Computed values

the reaction CH2CNHCH2* → CH2CNHCH* + H* on Ru(0001) was studied in optB88-vdW//rev-vdW-DF2 (remark: the same calculation in rev-vdW-DF2 missed its lab check), where its ETS − EIS, with the adsorbed reactant as initial state equals 0.61 eV.
the reaction Ta((CH3)3CN)(N(CH3)2)(NH2)* → Ta((CH3)3CN)(NH2)* + N(CH3)2* on N-terminated ε-TaN(10-11) was studied in optB88-vdW//rev-vdW-DF2 (remark: the same calculation in rev-vdW-DF2 missed its lab check), where its ETS − EIS, with the adsorbed reactant as initial state equals 0.96 eV.
Within RPBE//rev-vdW-DF2, *CH3I → *CH3 + *I on the Al/Ni-terminated NiAl(110) facet is found to have an ETS − EIS, with the adsorbed reactant as initial state of 0.54 eV and an apparent activation barrier, referenced to the gas-phase reactant of 0.63 eV.
Within r2SCAN+rVV10//rev-vdW-DF2, the decomposition of surface-bound CHNH to surface-bound HCN and hydrogen adatom on Ni(111) (remark: the same calculation in rev-vdW-DF2 missed its lab check) is found to have an ETS − EIS, with the adsorbed reactant as initial state of 1.24 eV.
Within r2SCAN+rVV10//rev-vdW-DF2, the decomposition of surface-bound MoO2Cl2 to surface-bound MoO2Cl and chlorine adatom on Mo(111) (remark: the same calculation in rev-vdW-DF2 missed its lab check; the barrier may be too low, as DFT didn't follow the whole path; it probably has a faster way to split) is found to have an ETS − EIS, with the adsorbed reactant as initial state of 0.13 eV and an apparent activation barrier, referenced to the gas-phase reactant of -6.70 eV.
*SiH2F2 → *SiH2F + *F on the Co/Si-terminated CoSi(100) facet was studied in RPBE//rev-vdW-DF2 (remark: it probably has a faster way to split), where its ETS − EIS, with the adsorbed reactant as initial state equals 0.64 eV and its apparent activation barrier, referenced to the gas-phase reactant equals -0.02 eV.
the reaction Ru(CH2C(CH)CH2)(CO)3* → Ru(CO)3* + CH2C(CH)CH2* on Al-terminated RuAl(100) was studied in r2SCAN+rVV10//rev-vdW-DF2 (remark: the same calculation in rev-vdW-DF2 missed its lab check), where its ETS − EIS, with the adsorbed reactant as initial state equals 0.50 eV.
Within r2SCAN+rVV10//rev-vdW-DF2, *CH3CH → *CH3C + *H on the Al/Rh-terminated RhAl(110) facet (remark: the same calculation in rev-vdW-DF2 missed its lab check) is found to have an ETS − EIS, with the adsorbed reactant as initial state of 0.59 eV.
bond cleavage in MoO(NH)Cl3* yielding MoO(NH)Cl2* and Cl* on the Mo/N-terminated (001) facet of β-phase Mo2N was studied in RPBE//rev-vdW-DF2, where its ETS − EIS, with the adsorbed reactant as initial state equals 0.06 eV.
the reaction SiH3N(C(CH3)(NCH3))(CH3)* → SiH2N(C(CH3)(NCH3))(CH3)* + H* on Si-terminated NiSi2(111) was studied in optB88-vdW//rev-vdW-DF2 (remark: the same calculation in rev-vdW-DF2 missed its lab check; it probably has a faster way to split), where its ETS − EIS, with the adsorbed reactant as initial state equals 0.20 eV and its apparent activation barrier, referenced to the gas-phase reactant equals -0.97 eV.
Within r2SCAN+rVV10//rev-vdW-DF2, *HCN → *CH + *N on the Al/Co-terminated CoAl(110) facet (remark: the same calculation in rev-vdW-DF2 missed its lab check; the slab's lower magnetic state isn't used) is found to have an ETS − EIS, with the adsorbed reactant as initial state of 1.75 eV and an apparent activation barrier, referenced to the gas-phase reactant of -0.92 eV.
Within RPBE//rev-vdW-DF2, loss of one I atom from adsorbed SiCl3I to the surface, forming SiCl3* and I*, on Si-terminated Mo3Si(110) (remark: an adsorbed state has a lower form, perhaps behind a barrier; DFT didn't follow the whole path; the reactant is unbound in this method, so this means little) is found to have an ETS − EIS, with the adsorbed reactant as initial state of 0.30 eV.
Within rev-vdW-DF2, the reaction cyclo[CH2CHCHCHCHCH]* → C6H6* + H* on N/Ti-terminated TiN(100) (remark: this method missed its lab check) is found to have an ETS − EIS, with the adsorbed reactant as initial state of 0.70 eV.
the reaction RuCl2(CO)3* → RuCl(CO)3* + Cl* on Ru/Si-terminated CsCl-type RuSi(110) was studied in optB88-vdW//rev-vdW-DF2 (remark: the same calculation in rev-vdW-DF2 missed its lab check), where its ETS − EIS, with the adsorbed reactant as initial state equals 0.28 eV and its apparent activation barrier, referenced to the gas-phase reactant equals -2.82 eV.
dissociation of adsorbed WOCl2 into WOCl* and Cl* on Si-terminated t-WSi2(112) (tetragonal) was studied in RPBE//rev-vdW-DF2, where its ETS − EIS, with the adsorbed reactant as initial state equals 0.02 eV.
the RhCl(CO)* fragmentation step giving RhCl* + CO* on an Rh(111) slab was studied in optB88-vdW//rev-vdW-DF2 (remark: the same calculation in rev-vdW-DF2 missed its lab check; an earlier saddle may be higher), where its ETS − EIS, with the adsorbed reactant as initial state equals 0.53 eV.